DFT results

compound  symmetry  functional  remark  highest Γ-point phonon frequency [1/cm]
Sc₃Zn  I4/mmm  DFT-HSE06  doubtful: it relaxed to a cell whose proportions differ from the given one's by over 8%; without LO-TO splitting  283
BeHg4Te5  I-4  DFT-PBEsol  without LO-TO splitting  420